Computed values

NbTe2 (10-1) [C2/m] on top of SrGeO3 (11-1) [C2/c]
functional: r²SCAN+rVV10 with HSE06 band edges
remark: this method failed a lab check: a barrier's change between two metals on one substrate
ΦBn: 1.36 eV
ΦBp: 3.91 eV

Ag (110) [Fm-3m] on top of LaRhO3 (001) [Pnma]
functional: r²SCAN+rVV10 with HSE06 band edges
remark: this method failed a lab check: a barrier's change between two metals on one substrate
ΦBn: 1.12 eV
ΦBp: 1.03 eV

Ti3InN (110) [Pm-3m] on top of CaMg2Bi2 (0001) [P-3m1]
functional: r²SCAN+rVV10 with HSE06 band edges
remark: this method failed a lab check: a barrier's change between two metals on one substrate
ΦBn: 0.31 eV

film of a-Y0.6Al0.4O1.5 on monolayer MoS2
functional: r²SCAN with hybrid band edges
remark: a learned potential made the glass; this method failed its lab check
CBO (Y0.6Al0.4O1.5 relative to MoS2): 3.215 eV
VBO (barrier for holes): 0.903 eV

Nb3B2 (100) [P4/mbm] on top of Ba3Nb2O8 (01-12) [R-3m]
functional: r²SCAN+rVV10 with HSE06 band edges
remark: this method failed a lab check: a barrier's change between two metals on one substrate
ΦBn: 1.65 eV
ΦBp: 4.54 eV

GaAs (001) with a LaCu2 overlayer
functional: r²SCAN with HSE06 band edges
remark: this method failed its lab check
ΦBn: 0.27 eV
ΦBp: 0.96 eV

film of a-Ta2O5 on Si3Ge
functional: r²SCAN with hybrid band edges
remark: a learned potential made the glass; this method failed its lab check
CBO (Ta2O5 relative to Si3Ge): 0.82 eV
VBO (barrier for holes): 3.944 eV

AlGaSb2 (001) with a V3Si overlayer
functional: r²SCAN with HSE06 band edges
remark: this method failed a lab check: a barrier's change between two contacts on one III–V crystal; this method failed a lab check: a barrier's change between two nitrides or other such compounds on Si or Ge
ΦBn: 0.51 eV
ΦBp: 0.34 eV